Simulation summary

According to r2SCAN, CsRb2BiF6 in R3 (+0.5% biaxial strain parallel to (0001)) has a calculated electronic band gap of 5.30 eV.